{"formula": "Ga3AuPd2Mg3", "sg": "P-62m", "case": "Cu at the Mg position, 1 in 9", "xc": "SevenNet-l3i5 (machine-learned potential)", "ΔE_sub [eV]": 0.92}